Crystal; Symmetry; Theory; Formation energy from the elements [eV per atom]
trigonal TaCrN2; P3m1; MACE-MPA-0 (machine-learned potential); -0.68